Computed values

La₂NiPdMn₂Ge₄ (space group No. 21)
functional: DFT (PBEsol)
volume: 18.1 Å³ per atom

Ru₂IrCuAl₂ (space group No. 22)
functional: HSE06 hybrid DFT
volume: 14.2 Å³ per atom